First-principles data

[HSE06 hybrid DFT] baddeleyite-type hafnium(IV) oxide, Li interstitial (Liᵢ), charge 0, spin 1/2, about C1 symmetry, nucleus: O with 4 Hf at 2.12 to 2.28 Å, 2.13 Å from the atom with the most spin (remark: this charge is never the stable one): isotropic ¹⁷O hyperfine coupling a = -2.11 MHz, axial ¹⁷O hyperfine coupling b (A∥ = a + 2b) = -7.08 MHz, quadrupole coupling eQVzz/h of ¹⁷O = -0.60 MHz, field-gradient asymmetry η = 0.39, net spin on the atom (in its Voronoi cell) = 0.088 electrons, net p spin on the atom (in its PAW sphere) = 0.019 electrons
[r2SCAN on HSE06 geometries] α-quartz silicon(IV) oxide (P3₂21, no. 154), H-P pair (Hᵢ–P_Si), charge -1, spin 1/2, about C1 symmetry, nucleus: O with 1 Si at 1.59 Å and 1 P at 1.77 Å, 1.77 Å from the atom with the most spin (remark: this charge is never the stable one; in a test radical the isotropic part was over 25% off the all-electron value): isotropic ¹⁷O hyperfine coupling a = -93.9 MHz, axial ¹⁷O hyperfine coupling b (A∥ = a + 2b) = -14.4 MHz